Simulation summary

At the PBE0@PBE level, cubic sodium metatantalate (Pm-3m, #221) (+4.5% shear strain between [110] and [001]) shows a calculated smallest direct gap of 5.379 eV. Experimentally, unstrained NaTaO3 (perovskite, Pnma) has a band gap of 4.0 eV (powder, solid-state synthesis at 850 °C).

At the PBEsol level, MgScSe2I (I-4m2, #119) (+1.5% shear strain between [001] and [100]) shows a lowest optical phonon at the zone centre (negative if imaginary) of 35.05 cm⁻¹, a mean electronic relative permittivity of 5.931 and a long-wavelength refractive index (mean over directions) of 2.435.